DFT results

Calculations on LaCuO₂ [P6₃/mmc] with r2SCAN with spin–orbit coupling yield a spin splitting ΔE_VB of 0.00 meV, a k-linear spin-splitting coefficient of the valence band of 0.00 eV Å, a spin splitting Δ_CB of 0.00 meV and a linear spin-splitting coefficient of the conduction band of 0.00 eV Å.
Calculations on K2Al2O3F2 [C2/m] with r2SCAN with spin–orbit coupling yield a spin splitting ΔE_VB of 0.00 meV, a k-linear spin-splitting coefficient of the valence band of 0.00 eV Å, a spin splitting Δ_CB of 0.00 meV and a linear spin-splitting coefficient of the conduction band of 0.00 eV Å.
Calculations on KPd2S3 [R-3m] with r2SCAN with spin–orbit coupling yield a spin splitting ΔE_VB of 0.00 meV, a k-linear spin-splitting coefficient of the valence band of 0.00 eV Å, a spin splitting Δ_CB of 0.00 meV and a linear spin-splitting coefficient of the conduction band of 0.00 eV Å.
Calculations on Tl₂PtTe₃O₁₂ [R3̄m] with r2SCAN with spin–orbit coupling yield a spin splitting ΔE_VB of 0.00 meV, a k-linear spin-splitting coefficient of the valence band of 0.00 eV Å, a spin splitting Δ_CB of 0.00 meV and a linear spin-splitting coefficient of the conduction band of 0.00 eV Å.